Computed values

Within LDA, tetragonal N$_{4}$TeZn$_{3}$ (I$\bar{4}$2m, No. 121) is found to have a volume per atom of 12 Å³ per atom.

RbYS2 (P63/mmc) was studied in PET-OMat-S (machine-learned potential) (remark: without LO-TO splitting), where its ω$_{max}$(Γ) equals 300 1/cm.